DFT results

## low-density non-crystalline InGaZnO4 (mass density 5.24 g/cm³), O atom (bonded to 1 In, 1 Ga and 1 Zn; 3.63 Å from the defect) at an O vacancy holding one H (charge +1; as H on metal; the missing O was bonded to 2 Ga and 1 Zn; nearest metals Ga at 1.9 Å, Zn at 2.7 Å, Ga at 3.1 Å, Zn at 3.2 Å and Ga at 3.3 Å)
r2SCAN results
remark: not checked against measurements; a learned potential made the glass; without the cell's charged background, about 0.2 eV higher per unit of positive charge; with the core hole its sign may differ
O 1s XPS binding energy shift (initial-state approximation) referenced to the mean of all O sites in the defect-free film: 0.68 eV
initial-state O 1s core-level binding energy shift relative to the same atom in the defect-free structure: 0.12 eV